First-principles data

VMoTe2Se2 [P3m1], under biaxial strain of +0.5% in the (0001) plane by rev-vdW-DF2 -> strain along the (0001) plane normal -0.299 %
ordered Si0.5Ge0.5 [P3m1] by r²SCAN -> formation energy 0.02 eV per atom
AlNiLi2O4 [C2/m] by PBEsol -> a-axis length 9.616 Å, lattice constant b 2.840 Å, c-axis lattice parameter 4.851 Å, density ρ 4.167 g/cc, average nearest-neighbour interatomic distance 1.937 Å, lattice parameter β (conventional cell) 100.3 degrees
SnTi2Pb3O9 [P4/mmm], P = 3 GPa by PBEsol+U -> computed Eg 2.06 eV
ScRuBi2O6 [R3] by MACE-MPA-0 (machine-learned potential) -> minimum optical phonon frequency ω_min at the Γ point (imaginary modes negative) 63.33 1/cm
Al2InGaO6 [P-6m2], at 6 GPa by PBE -> computed Eg 2.25 eV
Cu3CsS2 [P-3m1], -1.5% [1-100] uniaxial strain by HSE06 -> computed Eg 2.54 eV
GaAs [P63/mmc] by PBE (remark: doubtful: it includes the strain energy of another functional's geometry) -> total energy per atom referenced to the wurtzite (B4) structure 342.5 meV/atom
Au2ThGe2 [P4/nmm] by r²SCAN+SOC (remark: doubtful) -> electronic density of states near the Fermi level (within about 0.2 eV) 0.278 states/eV per atom
titania [Fd-3m], under biaxial strain of -1.2% in the (001) plane by PBE+U -> electron effective mass m* 1.14 m₀; vs experimental value: unstrained TiO2 (anatase, I41/amd): electron mass = 1 m_e (single crystal)
WHfSe2Te2 [P-6m2], on the lattice of WMoSe2Te2 by vdW-DF-C09 -> electronic density of states near the Fermi level (within about 0.2 eV) 0.676 states/eV per atom
ordered Mg0.2Cd0.2Zn0.6S [R3m] by PBEsol -> computed smallest valence-to-conduction band gap at the same k-point 1.620 eV